DFT results

1. tetragonal Ir$_{2}$BeSi (P4/mmm): r²SCAN density ρ 14.73 g/cc, cohesive energy 6.32 eV per atom, total DOS at the Fermi energy 0.247 per eV per atom
2. KAgF3 (P21/c): r²SCAN density ρ 4.25 g/cc, ΔE vs. competing phases -27 meV atom⁻¹, total DOS at the Fermi energy 0.17 per eV per atom
3. monoclinic Ag$_{3}$Fe$_{4}$O$_{8}$ (C2/m): r²SCAN+U density ρ 5.74 g/cc, ΔE vs. competing phases 72 meV atom⁻¹, total DOS at the Fermi energy 0.19 per eV per atom
4. MgIr3B2 (P6/mmm): r²SCAN density ρ 13.44 g/cc, ΔE vs. competing phases 4 meV atom⁻¹, cohesive energy 6.33 eV per atom, total DOS at the Fermi energy 0.17 per eV per atom
5. Ba2Be3O5 (P-421m): r²SCAN density ρ 4.33 g/cc, ΔE vs. competing phases 118 meV atom⁻¹, cohesive energy 5.78 eV per atom
6. tetragonal Li$_{2}$FeCrO$_{4}$ (I-4m2): r²SCAN+U density ρ 4.42 g/cc, ΔE vs. competing phases 18 meV atom⁻¹
7. tetragonal NaBiMnO$_{4}$ (P4/nmm): r²SCAN+U density ρ 6.80 g/cc
8. tetragonal TiHg (P4/mmm), spin polarization neglected: r²SCAN density ρ 11.27 g/cc, cohesive energy 2.63 eV per atom, total DOS at the Fermi energy 1.15 per eV per atom
9. trigonal YCuTeSe (P3m1): r²SCAN density ρ 5.77 g/cc, ΔE vs. competing phases 44 meV atom⁻¹, cohesive energy 4.46 eV per atom
10. cubic MnFeRuSi (F-43m): r²SCAN+rVV10 density ρ 8.40 g/cc, ΔE vs. competing phases 61 meV atom⁻¹, cohesive energy 5.34 eV per atom, total DOS at the Fermi energy 0.55 per eV per atom
11. tetragonal Cs$_{2}$EuI$_{4}$ (I4/mmm): r²SCAN density ρ 3.97 g/cc, ΔE vs. competing phases 23 meV atom⁻¹, cohesive energy 3.04 eV per atom
12. tetragonal Cs$_{2}$NaAuF$_{6}$ (P4/mmm): r²SCAN+rVV10 density ρ 5.60 g/cc, cohesive energy 3.53 eV per atom